an O vacancy with added 2 H near the interface of amorphous Al2O3 on amorphous InGa3Zn2O8, 5.2 Å into the amorphous Al2O3 from interface 1 by HSE (remark: one site in one model; one charge is only metastable; this method missed its lab check) -> Fermi level above the amorphous InGa3Zn2O8 VBM at which charge states +2 and +1 have equal formation energy 5.81 eV, Fermi level above the amorphous InGa3Zn2O8 VBM at which charge states +2 and 0 have equal formation energy 3.92 eV
an O vacancy with added 2 H near the interface of amorphous HfO2 on amorphous InGa3Zn2O8, 0.2 Å into the amorphous HfO2 from interface 1 by HISS (remark: one site in one model; one charge is only metastable; the passivant doesn't stay bonded at the defect; the same calculation in HSE06 missed its lab check) -> Fermi level above the amorphous InGa3Zn2O8 VBM at which charge states +4 and +2 have equal formation energy 3.99 eV